Formula	Space group	Method	Result
Ti₂TaFe₃	P4/mmm	DFT (r2SCAN)	bare intraband plasma frequency ħω_p 3.60 eV; smallest eigenvalue of the unscreened plasma frequency tensor 1.88 eV; ħω of the lowest plasmon 16.32 eV; absorptance averaged over the solar spectrum in the opaque limit 43 %; light transmittance τv of a 10 nm layer 16 %; hyperbolic spectral bandwidth Δ(ħω) 0.00 eV
Mg₂Rh₃Sn₂	R3m	DFT (r2SCAN)	bare intraband plasma frequency ħω_p 4.86 eV; smallest eigenvalue of the unscreened plasma frequency tensor 3.95 eV; ħω of the lowest plasmon 15.59 eV; negative of the ratio of the real to the imaginary part of the permittivity at 633 nm 0.45; absorptance averaged over the solar spectrum in the opaque limit 41 %; light transmittance τv of a 10 nm layer 35 %
Ta₄NiPt	P4/mcc	DFT (r2SCAN)	bare intraband plasma frequency ħω_p 3.28 eV; smallest eigenvalue of the unscreened plasma frequency tensor 2.84 eV; ħω of the lowest plasmon 17.98 eV; absorptance averaged over the solar spectrum in the opaque limit 41 %; light transmittance τv of a 10 nm layer 20 %; hyperbolic spectral bandwidth Δ(ħω) 0.00 eV
CsCl-type HfOs	-	DFT (r2SCAN)	bare intraband plasma frequency ħω_p 4.00 eV; ħω of the lowest plasmon 15.65 eV; absorptance averaged over the solar spectrum in the opaque limit 50 %; light transmittance τv of a 10 nm layer 16 %; mean interband ε″ (800–2500 nm) 9.9
VW₃Mo₈	Immm	DFT (r2SCAN)	bare intraband plasma frequency ħω_p 7.52 eV; smallest eigenvalue of the unscreened plasma frequency tensor 7.45 eV; ħω of the lowest plasmon 10.93 eV; absorptance averaged over the solar spectrum in the opaque limit 35 %; light transmittance τv of a 10 nm layer 16 %; hyperbolic spectral bandwidth Δ(ħω) 0.00 eV
MgZnAl₃	P2₁/m	DFT (r2SCAN)	bare intraband plasma frequency ħω_p 7.18 eV; smallest eigenvalue of the unscreened plasma frequency tensor 6.69 eV; ħω of the lowest plasmon 14.08 eV; negative of the ratio of the real to the imaginary part of the permittivity at 633 nm 1.6; absorptance averaged over the solar spectrum in the opaque limit 15 %; light transmittance τv of a 10 nm layer 11 %
ordered Ag₂In₀.₅Ga₀.₅	Cmcm	DFT (r2SCAN)	bare intraband plasma frequency ħω_p 6.05 eV; smallest eigenvalue of the unscreened plasma frequency tensor 5.36 eV; ħω of the lowest plasmon 9.63 eV; negative of the ratio of the real to the imaginary part of the permittivity at 633 nm 0.74; absorptance averaged over the solar spectrum in the opaque limit 25 %; light transmittance τv of a 10 nm layer 17 %
ZrAuZn	Immm	DFT (r2SCAN)	bare intraband plasma frequency ħω_p 5.11 eV; smallest eigenvalue of the unscreened plasma frequency tensor 3.30 eV; ħω of the lowest plasmon 13.92 eV; negative of the ratio of the real to the imaginary part of the permittivity at 633 nm 0.26; absorptance averaged over the solar spectrum in the opaque limit 38 %; light transmittance τv of a 10 nm layer 22 %
HfTaMo	Amm2	DFT (r2SCAN)	bare intraband plasma frequency ħω_p 3.70 eV; smallest eigenvalue of the unscreened plasma frequency tensor 1.93 eV; ħω of the lowest plasmon 21.11 eV; absorptance averaged over the solar spectrum in the opaque limit 37 %; light transmittance τv of a 10 nm layer 14 %; hyperbolic spectral bandwidth Δ(ħω) 0.00 eV
Ca2Au5Zn4	Immm	DFT (r2SCAN)	bare intraband plasma frequency ħω_p 4.70 eV; smallest eigenvalue of the unscreened plasma frequency tensor 3.55 eV; ħω of the lowest plasmon 8.56 eV; negative of the ratio of the real to the imaginary part of the permittivity at 633 nm 1.2; absorptance averaged over the solar spectrum in the opaque limit 29 %; light transmittance τv of a 10 nm layer 38 %
Ti2MnFeIr2Al2	P-4m2	DFT (r2SCAN)	bare intraband plasma frequency ħω_p 3.01 eV; smallest eigenvalue of the unscreened plasma frequency tensor 2.84 eV; ħω of the lowest plasmon 19.10 eV; absorptance averaged over the solar spectrum in the opaque limit 50 %; light transmittance τv of a 10 nm layer 25 %; hyperbolic spectral bandwidth Δ(ħω) 0.00 eV
Zr₃Ru₄Zn	P4/mmm	DFT (r2SCAN)	bare intraband plasma frequency ħω_p 4.96 eV; smallest eigenvalue of the unscreened plasma frequency tensor 4.38 eV; ħω of the lowest plasmon 12.18 eV; absorptance averaged over the solar spectrum in the opaque limit 45 %; light transmittance τv of a 10 nm layer 21 %; hyperbolic spectral bandwidth Δ(ħω) 0.00 eV
Au2InTe	P4/mmm	DFT (r2SCAN)	bare intraband plasma frequency ħω_p 8.21 eV; smallest eigenvalue of the unscreened plasma frequency tensor 7.74 eV; ħω of the lowest plasmon 9.36 eV; negative of the ratio of the real to the imaginary part of the permittivity at 633 nm 0.55; absorptance averaged over the solar spectrum in the opaque limit 23 %; light transmittance τv of a 10 nm layer 15 %
Sr₂AgSn₈	P4/mmm	DFT (r2SCAN)	bare intraband plasma frequency ħω_p 5.32 eV; smallest eigenvalue of the unscreened plasma frequency tensor 4.87 eV; ħω of the lowest plasmon 12.61 eV; negative of the ratio of the real to the imaginary part of the permittivity at 633 nm 1.4; absorptance averaged over the solar spectrum in the opaque limit 20 %; light transmittance τv of a 10 nm layer 22 %
ZrAgAu₆	C2/m	DFT (r2SCAN)	bare intraband plasma frequency ħω_p 4.52 eV; smallest eigenvalue of the unscreened plasma frequency tensor 4.17 eV; absorptance averaged over the solar spectrum in the opaque limit 41 %; light transmittance τv of a 10 nm layer 22 %; hyperbolic spectral bandwidth Δ(ħω) 0.00 eV; mean interband ε″ (800–2500 nm) 36
Cu8ZnIn3	R3m	DFT (r2SCAN)	bare intraband plasma frequency ħω_p 6.97 eV; ħω of the lowest plasmon 12.36 eV; negative of the ratio of the real to the imaginary part of the permittivity at 633 nm 0.82; absorptance averaged over the solar spectrum in the opaque limit 27 %; light transmittance τv of a 10 nm layer 20 %; hyperbolic spectral bandwidth Δ(ħω) 0.00 eV
MgCoNiAl	F4̄3m	DFT (r2SCAN)	bare intraband plasma frequency ħω_p 4.39 eV; ħω of the lowest plasmon 16.28 eV; negative of the ratio of the real to the imaginary part of the permittivity at 633 nm 0.43; absorptance averaged over the solar spectrum in the opaque limit 42 %; light transmittance τv of a 10 nm layer 31 %; mean interband ε″ (800–2500 nm) 27
MgTi₂Pt₃	P4/mmm	DFT (r2SCAN)	bare intraband plasma frequency ħω_p 4.90 eV; smallest eigenvalue of the unscreened plasma frequency tensor 4.84 eV; ħω of the lowest plasmon 11.53 eV; negative of the ratio of the real to the imaginary part of the permittivity at 633 nm 0.32; absorptance averaged over the solar spectrum in the opaque limit 38 %; light transmittance τv of a 10 nm layer 24 %
Sc₅Bi	Cmmm	DFT (r2SCAN)	bare intraband plasma frequency ħω_p 2.26 eV; smallest eigenvalue of the unscreened plasma frequency tensor 2.07 eV; ħω of the lowest plasmon 13.61 eV; absorptance averaged over the solar spectrum in the opaque limit 49 %; light transmittance τv of a 10 nm layer 35 %; hyperbolic spectral bandwidth Δ(ħω) 0.00 eV
BaIrSn₅	P4/mmm	DFT (r2SCAN)	bare intraband plasma frequency ħω_p 3.53 eV; smallest eigenvalue of the unscreened plasma frequency tensor 3.33 eV; ħω of the lowest plasmon 12.83 eV; absorptance averaged over the solar spectrum in the opaque limit 39 %; light transmittance τv of a 10 nm layer 18 %; hyperbolic spectral bandwidth Δ(ħω) 0.00 eV
BaRh₄As₁₂	Im3̄	DFT (r2SCAN)	bare intraband plasma frequency ħω_p 2.26 eV; ħω of the lowest plasmon 18.42 eV; absorptance averaged over the solar spectrum in the opaque limit 55 %; light transmittance τv of a 10 nm layer 22 %; mean interband ε″ (800–2500 nm) 14
Y₄AuGa₁₂	Im3̄m	DFT (r2SCAN)	bare intraband plasma frequency ħω_p 4.08 eV; ħω of the lowest plasmon 14.13 eV; negative of the ratio of the real to the imaginary part of the permittivity at 633 nm 0.29; absorptance averaged over the solar spectrum in the opaque limit 31 %; light transmittance τv of a 10 nm layer 13 %; mean interband ε″ (800–2500 nm) 59
Rh2Zn4GeSi	P-6m2	DFT (r2SCAN)	bare intraband plasma frequency ħω_p 5.69 eV; smallest eigenvalue of the unscreened plasma frequency tensor 2.23 eV; ħω of the lowest plasmon 17.62 eV; absorptance averaged over the solar spectrum in the opaque limit 46 %; light transmittance τv of a 10 nm layer 30 %; hyperbolic spectral bandwidth Δ(ħω) 0.35 eV
Rh3AuB	R-3m	DFT (r2SCAN)	bare intraband plasma frequency ħω_p 5.06 eV; smallest eigenvalue of the unscreened plasma frequency tensor 3.14 eV; ħω of the lowest plasmon 23.09 eV; negative of the ratio of the real to the imaginary part of the permittivity at 633 nm 0.64; absorptance averaged over the solar spectrum in the opaque limit 29 %; light transmittance τv of a 10 nm layer 25 %